Computed values

Q: What does r2SCAN+U give for Cu3Fe2(SeO3)6 (P2_1/c)?
A: The EFG tensor eigenvalue Vzz for Fe is 2.53 ×10²¹ V/m² and the Fe quadrupolar asymmetry parameter ηQ is 0.27.

Q: What does r²SCAN give for PbCu2GeS4 (I-42m)?
A: The EFG tensor eigenvalue Vzz for Ge is -1.29 ×10²¹ V/m², the Ge quadrupolar asymmetry parameter ηQ is 0.00, the Ge quadrupolar coupling constant CQ (absolute value) is 6.10 MHz, the position of the highest-frequency peak in the germanium NQR spectrum is 1.02 MHz, the EFG tensor eigenvalue Vzz for S is 11.7 ×10²¹ V/m² and the S quadrupolar asymmetry parameter ηQ is 0.37.

Task: estimate the r2SCAN+rVV10 result for CsRbPtH2 (R3m).
Answer: EFG tensor eigenvalue Vzz for Cs 4.53 ×10²¹ V/m², Cs quadrupolar asymmetry parameter ηQ 0.00, Cs quadrupolar coupling constant CQ (absolute value) 0.376 MHz, position of the highest-frequency peak in the cesium NQR spectrum 0.081 MHz, EFG tensor eigenvalue Vzz for Rb 2.00 ×10²¹ V/m² and Rb quadrupolar asymmetry parameter ηQ 0.00

Task: estimate the r²SCAN result for ilmenite-type lithium tantalate.
Answer: EFG tensor eigenvalue Vzz for Li 0.066 ×10²¹ V/m², Li quadrupolar asymmetry parameter ηQ 0.00, Li quadrupolar coupling constant CQ (absolute value) 0.063 MHz, position of the highest-frequency peak in the lithium NQR spectrum 0.032 MHz, EFG tensor eigenvalue Vzz for Ta 17.3 ×10²¹ V/m² and Ta quadrupolar asymmetry parameter ηQ 0.00